At the G0W0 with spin-orbit coupling level, NbNaO2 (P6_3/mmc, hexagonal) shows a calculated E_g of 2.33 eV.
At the HSE06 hybrid DFT level, YNa3Br6 (P2_1/c, monoclinic) shows a calculated E_g of 5.54 eV.
According to HSE06 hybrid DFT, KNaLa2AgB3O9 (Ima2, orthorhombic) has a calculated E_g of 4.00 eV.
According to G0W0 with spin-orbit coupling, AlInZn2As2S2 (P2_1, monoclinic) has a calculated E_g of 2.03 eV.
According to HSE06 hybrid DFT, MgCdBe2S4 (P21) has a calculated E_g of 4.19 eV.
According to HSE06 hybrid DFT, Mg4CsB3N6 (P-1, triclinic) has a calculated E_g of 3.78 eV.
According to HSE06 hybrid DFT, Sn8Ti7PbF48 (Fm-3m, cubic) has a calculated E_g of 1.70 eV.
At the HSE06 hybrid DFT level, Al2CdSiN4 (Pmn2_1, orthorhombic) shows a calculated E_g of 3.76 eV.